Calculated properties

niobium at the coincidence interface joining Mo(110) to a graphene bilayer, preferred site, 1 solute/1.12 nm², 16:22 surface cells, twisted by 6.2°, graphene strained by -0.1% and -2.6% in plane
functional: r²SCAN+rVV10
remark: an idealized interface, with no sites tried inside the graphene
shortest Nb–C interatomic distance involving the solute: 2.44 angstrom
shortest Nb–Mo interatomic distance involving the solute: 2.78 angstrom
Bader charge of the Nb solute: 0.87 e
Hirshfeld-partitioned magnetic moment of solute Nb: 0.00 μB
Voronoi polyhedral volume of the Nb solute atom: 15.9 Å^3